According to hybrid DFT (HSE06), F<sub>O</sub>-Hf<sub>Si</sub> in α-quartz SiO<sub>2</sub> (μ<sub>tot</sub>(q = +1) = 0 μB, μ<sub>tot</sub>(q = 0) = 1 μB, q = 0 in a metastable atomic configuration) (remark: it has rearranged away from the named sites; one charge is never the lowest (negative U); one vibration describes it poorly; such values missed their lab check) has an electron–phonon coupling strength (Huang–Rhys factor) in charge state +1, from the geometry of charge state 0 of 81, an effective phonon frequency ħΩ for charge state +1 in the +1/0 configuration coordinate diagram of 21 meV, an effective phonon frequency ħΩ for charge state 0 in the +1/0 configuration coordinate diagram of 14 meV and an emission linewidth at 0 K for hole capture by the 0 charge state of 0.50 eV.